Ca3Be6(B3O10)(BO3)2F in P63/m; r²SCAN; formation energy: -3.0 eV/atom
Sr2ZnPN in P21/m; r²SCAN; formation energy: -1.0 eV/atom
SrPt4In in F-43m; r²SCAN; formation energy: -0.7 eV/atom
K4La3US8 in R-3m; r2SCAN+rVV10; formation energy: -2.1 eV/atom
LaYPtAg in F-43m; r²SCAN; formation energy: -0.7 eV/atom
NiZnGa in P42/mmc; r²SCAN; formation energy: -0.3 eV/atom
high-temperature monoclinic CrI3; r2SCAN+U+rVV10; formation energy: -0.6 eV/atom; vs measured: CrI3 (P3121): formation enthalpy -205 kJ/mol (298.15 K)
W6MoCr in Cmmm; r²SCAN; formation energy: 0.1 eV/atom
Y6FeIn2 in P-62m; r²SCAN; formation energy: -0.3 eV/atom
RbLiPuBr5 in C2/c; r2SCAN+U; formation energy: -1.9 eV/atom
Li3Zn2 in R-3m; r²SCAN; formation energy: -0.2 eV/atom
Sc6Bi5Sb in C2/m; r2SCAN+rVV10; formation energy: -0.9 eV/atom
Cs2RbGaSb2 in Ibam; r2SCAN+rVV10; formation energy: -0.6 eV/atom
ScV4Si3 in Amm2; r²SCAN; formation energy: -0.6 eV/atom
Ti2RhSn in P4/mmm; r²SCAN; formation energy: -0.5 eV/atom
BaZrO3 in R-3; r²SCAN; formation energy: -3.5 eV/atom; vs measured: BaZrO3 (Pm-3m): formation enthalpy -1779.4 kJ/mol
MgFe2I8 in C2/m; r2SCAN+U+rVV10; formation energy: -0.5 eV/atom
K3La2ThS6 in C2/m; r2SCAN+rVV10; formation energy: -2.1 eV/atom
BaIrGa2 in P63/mmc; r²SCAN; formation energy: -0.6 eV/atom
Zr3Pd7Si4 in C2/m; r²SCAN; formation energy: -0.9 eV/atom
Ir3InGa2 in P4/mmm; r²SCAN; formation energy: -0.4 eV/atom
Ni5(PO4)2(P2O7)2 in P21/c; r2SCAN+U; formation energy: -1.9 eV/atom
Fe3GaN in Cmcm; r²SCAN; formation energy: 0.0 eV/atom
Ti10CuSb5 in I422; r²SCAN; formation energy: -0.5 eV/atom
U in Cmcm; r²SCAN; formation energy: 0.0 eV/atom
YScCS in P63mc; r²SCAN; formation energy: -1.5 eV/atom
Cr2MnGaN in Pmm2; r²SCAN; formation energy: -0.4 eV/atom
TaVW6 in Cmmm; r²SCAN; formation energy: -0.1 eV/atom
Ca5Pd2Ga in I4/mcm; r²SCAN; formation energy: -0.6 eV/atom
CaCo4Sn2Ge4 in I-42m; r²SCAN; formation energy: -0.2 eV/atom
MoNi2Rh in I-4m2; r²SCAN; formation energy: -0.1 eV/atom
YRhPt4 in Cmmm; r²SCAN; formation energy: -0.7 eV/atom